Formula  Symmetry  Theory  Result
Mg19BeSe19S  R3m  r2SCAN+rVV10  net moment 0.00 μB/atom
K3V5O14  P-1  r2SCAN  bulk modulus 16 GPa
PtGeTe  Pca21  PBEsol  density 10.71 g/cm³; energy above competing phases -98 meV/atom; states at Fermi level 0.02 per eV per atom
SrGeSi4  P-3m1  r2SCAN  energy of formation -0.21 eV/atom
TlIn8Pb2  C2/m  r2SCAN  density 8.38 g/cm³; cohesive energy 2.43 eV/atom; states at Fermi level 0.457 per eV per atom
PaTa2B3O12  Fddd  r2SCAN  energy of formation -3.01 eV/atom
Fe2CoPt  Fm-3m  r2SCAN  largest atomic moment 3.23 μB; magnetisation 1.99 T; size of the spin polarisation at Fermi level 75 %; lead of parallel spins over the best other order 145 meV per magnetic atom
cubic ZnIn2S4  Fd-3m  HSE06  net moment 0.00 μB/atom